an optimally tuned hybrid (PBE-based) run on α-Bi2O2(SeO3) (space group Aem2, no. 39) finished: tuned share of exact exchange at short range = 19.4 %, spread of the Wannier function that it's tuned on = 1.43 Å²
an optimally tuned hybrid (PBE-based) run on wurtzite-derived Mg2SbN3 (space group Cmc2_1, no. 36) finished: tuned share of exact exchange at short range = 23.9 %, spread of the Wannier function that it's tuned on = 1.49 Å²
an optimally tuned hybrid (PBE-based) run on half-Heusler TiPtGe (space group F-43m, no. 216) finished: tuned share of exact exchange at short range = 14.3 %, spread of the Wannier function that it's tuned on = 4.86 Å²
an optimally tuned hybrid (PBE-based) run on rhombohedral MgHgO2 (space group R-3m, no. 166) finished: tuned share of exact exchange at short range = 25.1 %, spread of the Wannier function that it's tuned on = 0.93 Å²
an optimally tuned hybrid (PBE-based) run on defect chalcopyrite ZnIn2Te4 finished: tuned share of exact exchange at short range = 30.6 %, spread of the Wannier function that it's tuned on = 3.37 Å²
an optimally tuned hybrid (PBE-based) run on Ca(SH)Br (space group P63mc) finished: tuned share of exact exchange at short range = 45.8 %, spread of the Wannier function that it's tuned on = 1.84 Å²
an optimally tuned hybrid (PBE-based) run on ZnAl2GeN4 (space group Pmn21) finished: tuned share of exact exchange at short range = 25.1 %, spread of the Wannier function that it's tuned on = 1.63 Å²
an optimally tuned hybrid (PBE-based) run on monoclinic Tl4As2S5 (space group Cm, no. 8) finished: tuned share of exact exchange at short range = 21.2 %, spread of the Wannier function that it's tuned on = 2.86 Å²